First-principles data

## Au(111) under 1.5% of biaxial compression
PBEsol results
vacuum work function: 5.24 eV

## two layers of pseudomorphic Ag on Mo(110)
PBEsol results
remark: the added element's arrangement is assumed
vacuum work function: 4.57 eV